Q: What does PBE+D3(BJ) give for ordered W0.5Mo0.5Te2 [P2_1/m, no. 11]?
A: The average volume per atom is 24.4 Å^3/atom.